{"compound": "half-Heusler DyPtBi", "system": "(001) in-plane biaxial strain of -2.25%, no out-of-plane cell relaxation", "method": "DFT (PBE)", "remark": "doubtful: the cells may be in different spin or electronic states, so their differences needn't come from the stated change", "total magnetic moment per atom [Bohr magnetons per atom]": 1.60}
{"compound": "tetragonal CeGa₂Al₂", "space_group": "I4/mmm, no. 139", "method": "PW91", "total magnetic moment per atom [Bohr magnetons per atom]": 0.15}
{"compound": "rhombohedral MnZnTe₂", "space_group": "R3m, no. 160", "method": "DFT (PBE)", "remark": "not the ground state", "total magnetic moment per atom [Bohr magnetons per atom]": 1.23}
{"compound": "monoclinic FeCrSi₂", "space_group": "P2₁, no. 4", "system": "uniaxial [100] strain of +1.5%", "method": "rSCAN", "total magnetic moment per atom [Bohr magnetons per atom]": 0.45}
{"compound": "orthorhombic TiVO₄", "space_group": "Cmmm, no. 65", "system": "uniaxial [001] strain of +4.5%", "method": "DFT (PBE)", "total magnetic moment per atom [Bohr magnetons per atom]": 0.17}
{"compound": "monoclinic MnZnS₂", "space_group": "Cm, no. 8", "system": "(010) plane strained biaxially by -1.5%", "method": "DFT (PBEsol)", "total magnetic moment per atom [Bohr magnetons per atom]": 0.00}
{"compound": "trigonal MnFe₂", "space_group": "P3̄m1, no. 164", "system": "(0001) plane strained biaxially by +1.5%", "method": "DFT (LDA)", "total magnetic moment per atom [Bohr magnetons per atom]": 1.64}
{"compound": "rutile FeF2", "space_group": "P42/mnm", "system": "on the lattice of MnF2", "method": "PBE0", "total magnetic moment per atom [Bohr magnetons per atom]": 0.00, "measured": "FeF2 (amorphous): saturation moment per atom = 1.3 μB (film, approximate; saturated at high field, below 21 K, magnetization)"}